[PBEsol ΔSCF on r2SCAN+rVV10 geometries] CH₃-terminated amorphous SiO₂ (4.1 Si-CH₃ nm⁻²), C atom (in C2H4O2; bonded to 3 H and C) of reacted acetic acid (turned into C3H7O2 (with CH3 from the slab, on Si)), 0.69 nm⁻² coverage (remark: not checked against measurements; one small patch, and a learned potential made the glass; other products may be lower): C 1s core-electron binding energy shift (ΔCEBE) relative to C bound to 3 H and C in an isolated AcOH molecule = -1.99 eV